Computed values

InZn10Ba3 in Immm by r2SCAN => absorptive part of the interband relative permittivity at 3 eV 9.5, absorptive part of the interband relative permittivity at 5 eV 3.6
Zn6YBa2 in P6/mmm by r2SCAN => absorptive part of the interband relative permittivity at 0.5 eV 83, absorptive part of the interband relative permittivity at 0.75 eV 48, absorptive part of the interband relative permittivity at 1 eV 34, absorptive part of the interband relative permittivity at 1.25 eV 22, absorptive part of the interband relative permittivity at 1.5 eV 17, absorptive part of the interband relative permittivity at 2 eV 8.9
Ga2InLa8 in Immm by r2SCAN => absorptive part of the interband relative permittivity at 3 eV 10, absorptive part of the interband relative permittivity at 5 eV 5.3
PtRu2Nb in P4/mmm by r2SCAN => absorptive part of the interband relative permittivity at 3 eV 31, absorptive part of the interband relative permittivity at 5 eV 9.1
Ga5PdZr in P4/mmm by r2SCAN => absorptive part of the interband relative permittivity at 3 eV 18, absorptive part of the interband relative permittivity at 5 eV 8.9
CuMnSb2 in Amm2 by r2SCAN => absorptive part of the interband relative permittivity at 3 eV 15, absorptive part of the interband relative permittivity at 5 eV 7.6
Ca2GeN2 in P42/mbc by r2SCAN => absorptive part of the interband relative permittivity at 0.5 eV 21, absorptive part of the interband relative permittivity at 0.75 eV 7.1, absorptive part of the interband relative permittivity at 1 eV 2.2, absorptive part of the interband relative permittivity at 1.25 eV 0.96, absorptive part of the interband relative permittivity at 1.5 eV 0.81, absorptive part of the interband relative permittivity at 2 eV 1.8
CrKCl2F in P4/mmm by r²SCAN+U => absorptive part of the interband relative permittivity at 0.5 eV 0.00, absorptive part of the interband relative permittivity at 0.75 eV 0.00, absorptive part of the interband relative permittivity at 1 eV 0.00, absorptive part of the interband relative permittivity at 1.25 eV 0.05, absorptive part of the interband relative permittivity at 1.5 eV 0.49, absorptive part of the interband relative permittivity at 2 eV 1.8
BiLu2O2 in I4/mmm by r2SCAN => absorptive part of the interband relative permittivity at 3 eV 1.2, absorptive part of the interband relative permittivity at 5 eV 9.1
Al3ZnIr4 in Pmmm by r2SCAN => absorptive part of the interband relative permittivity at 3 eV 12, absorptive part of the interband relative permittivity at 5 eV 7.5
Ni6Dy3Si2 in Im-3m by r2SCAN => absorptive part of the interband relative permittivity at 3 eV 11, absorptive part of the interband relative permittivity at 5 eV 8.0
Pt2HfGe in Cmcm by r2SCAN => absorptive part of the interband relative permittivity at 3 eV 16, absorptive part of the interband relative permittivity at 5 eV 10
RhNiO4 in Cmmm by r²SCAN+U => absorptive part of the interband relative permittivity at 3 eV 4.4, absorptive part of the interband relative permittivity at 5 eV 6.7
InV2Ti2 in I4/mmm by r2SCAN => absorptive part of the interband relative permittivity at 3 eV 19, absorptive part of the interband relative permittivity at 5 eV 9.4
PtKF6 in R-3 by r2SCAN => absorptive part of the interband relative permittivity at 0.5 eV 0.35, absorptive part of the interband relative permittivity at 0.75 eV 0.00, absorptive part of the interband relative permittivity at 1 eV 0.00, absorptive part of the interband relative permittivity at 1.25 eV 0.00, absorptive part of the interband relative permittivity at 1.5 eV 0.00, absorptive part of the interband relative permittivity at 2 eV 0.89
Y3GeS2 in Immm by r2SCAN => absorptive part of the interband relative permittivity at 0.5 eV 8.9, absorptive part of the interband relative permittivity at 0.75 eV 4.8, absorptive part of the interband relative permittivity at 1 eV 3.2, absorptive part of the interband relative permittivity at 1.25 eV 3.4, absorptive part of the interband relative permittivity at 1.5 eV 3.9, absorptive part of the interband relative permittivity at 2 eV 7.1
IrTcZr2 in Fm-3m by r2SCAN => absorptive part of the interband relative permittivity at 0.5 eV 38, absorptive part of the interband relative permittivity at 0.75 eV 33, absorptive part of the interband relative permittivity at 1 eV 26, absorptive part of the interband relative permittivity at 1.25 eV 23, absorptive part of the interband relative permittivity at 1.5 eV 24, absorptive part of the interband relative permittivity at 2 eV 28
ScO in Pmmn by r2SCAN => absorptive part of the interband relative permittivity at 0.5 eV 1.9, absorptive part of the interband relative permittivity at 0.75 eV 5.5, absorptive part of the interband relative permittivity at 1 eV 8.8, absorptive part of the interband relative permittivity at 1.25 eV 11, absorptive part of the interband relative permittivity at 1.5 eV 11, absorptive part of the interband relative permittivity at 2 eV 4.6
Ba3Ge2Te6 in I4/mmm by r²SCAN+rVV10 => absorptive part of the interband relative permittivity at 3 eV 3.8, absorptive part of the interband relative permittivity at 5 eV 8.9
Ru5CrNb6 in Cmmm by r2SCAN => absorptive part of the interband relative permittivity at 3 eV 27, absorptive part of the interband relative permittivity at 5 eV 19
Rh2Ni2Ti3 in C2/m by r2SCAN => absorptive part of the interband relative permittivity at 0.5 eV 67, absorptive part of the interband relative permittivity at 0.75 eV 63, absorptive part of the interband relative permittivity at 1 eV 40, absorptive part of the interband relative permittivity at 1.25 eV 33, absorptive part of the interband relative permittivity at 1.5 eV 34, absorptive part of the interband relative permittivity at 2 eV 32
RuCrNb2 in P4/mmm by r2SCAN => absorptive part of the interband relative permittivity at 0.5 eV 68, absorptive part of the interband relative permittivity at 0.75 eV 54, absorptive part of the interband relative permittivity at 1 eV 44, absorptive part of the interband relative permittivity at 1.25 eV 43, absorptive part of the interband relative permittivity at 1.5 eV 45, absorptive part of the interband relative permittivity at 2 eV 36
Al5Ni in I4/mcm by r2SCAN => absorptive part of the interband relative permittivity at 0.5 eV 115, absorptive part of the interband relative permittivity at 0.75 eV 63, absorptive part of the interband relative permittivity at 1 eV 50, absorptive part of the interband relative permittivity at 1.25 eV 42, absorptive part of the interband relative permittivity at 1.5 eV 41, absorptive part of the interband relative permittivity at 2 eV 38
Pd2ScLaSi2 in P-3m1 by r2SCAN => absorptive part of the interband relative permittivity at 3 eV 12, absorptive part of the interband relative permittivity at 5 eV 9.4
In2Rh2Mg in P4/mbm by r2SCAN => absorptive part of the interband relative permittivity at 3 eV 11, absorptive part of the interband relative permittivity at 5 eV 7.9
PdGa2Sn in P21/m by r2SCAN => absorptive part of the interband relative permittivity at 3 eV 13, absorptive part of the interband relative permittivity at 5 eV 6.4
Zn5Pt4Ca2 in Fmmm by r2SCAN => absorptive part of the interband relative permittivity at 0.5 eV 72, absorptive part of the interband relative permittivity at 0.75 eV 42, absorptive part of the interband relative permittivity at 1 eV 39, absorptive part of the interband relative permittivity at 1.25 eV 35, absorptive part of the interband relative permittivity at 1.5 eV 27, absorptive part of the interband relative permittivity at 2 eV 13
Mg2LaGe in P4/mmm by r2SCAN => absorptive part of the interband relative permittivity at 0.5 eV 24, absorptive part of the interband relative permittivity at 0.75 eV 25, absorptive part of the interband relative permittivity at 1 eV 22, absorptive part of the interband relative permittivity at 1.25 eV 19, absorptive part of the interband relative permittivity at 1.5 eV 20, absorptive part of the interband relative permittivity at 2 eV 22
Hf4BiSbP2 in P-6m2 by r2SCAN => absorptive part of the interband relative permittivity at 0.5 eV 54, absorptive part of the interband relative permittivity at 0.75 eV 44, absorptive part of the interband relative permittivity at 1 eV 33, absorptive part of the interband relative permittivity at 1.25 eV 27, absorptive part of the interband relative permittivity at 1.5 eV 24, absorptive part of the interband relative permittivity at 2 eV 15
InZn5Sr2 in Cmcm by r2SCAN => absorptive part of the interband relative permittivity at 3 eV 9.5, absorptive part of the interband relative permittivity at 5 eV 3.6
AlCoV in Cmcm by r2SCAN => absorptive part of the interband relative permittivity at 3 eV 18, absorptive part of the interband relative permittivity at 5 eV 10
AlPd14Mg in P4/mmm by r2SCAN => absorptive part of the interband relative permittivity at 3 eV 10, absorptive part of the interband relative permittivity at 5 eV 5.3